Simulation summary

## 4Hb-TaSe2 in P63/mmc, No. 194
optB88-vdW results
density: 8.42 g/cm³
energy above competing phases: -64 meV/atom
states at Fermi level: 0.63 per eV per atom
experiment: TaSe2 (α): density 8.6 g/cm³

## Ca3N2 in Ia-3
DFT-r2SCAN results
density: 2.66 g/cm³
energy above competing phases: -63 meV/atom
cohesive energy: 4.13 eV/atom
experiment: density 2.63 g/cm³ (288 to 298 K)

## triclinic ZrBiO3F in P-1, No. 2
r²SCAN+rVV10 results
density: 6.96 g/cm³
energy above competing phases: 94 meV/atom
cohesive energy: 5.81 eV/atom

## monoclinic SnHgSe in C2/m, No. 12
DFT-r2SCAN results
density: 7.95 g/cm³
energy above competing phases: 40 meV/atom
cohesive energy: 2.33 eV/atom
states at Fermi level: 0.11 per eV per atom

## orthorhombic BiO4N in Pcca, No. 54
r²SCAN+D4 results
density: 6.44 g/cm³
energy above competing phases: -25 meV/atom
experiment: BiO4N (phase not stated): density 4.928 g/cm³

## monoclinic CrTe16Se7O56 in Cm, No. 8
HSE06+D3 results
density: 4.91 g/cm³
energy above competing phases: 48 meV/atom

## MnP-type FeAs in Pnma
DFT-r2SCAN results
density: 7.75 g/cm³
energy above competing phases: 0 meV/atom
cohesive energy: 3.87 eV/atom
states at Fermi level: 0.07 per eV per atom
experiment: density 7.83 g/cm³

## monoclinic YKP2O7 in P21/m, No. 11
DFT-r2SCAN results
density: 2.97 g/cm³
energy above competing phases: 2 meV/atom
cohesive energy: 5.79 eV/atom